{"formula": "Ta(110) (clean surface)", "case": "surface Ta atom (bonded to 10 Ta, and to Si of the adsorbate; level with the adsorbate-free surface's top heavy atom) beside the adsorbed product of the step SiHMe3 → SiMe3* + H*, coverage 0.81 per nm²", "xc": "r2SCAN on r2SCAN+rVV10 geometries", "remark": "the product may have lower forms", "Bader charge of Ta (ground state) [e]": 0.09, "Bader charge of Ta (with the core hole, counting its charge) [e]": -0.66}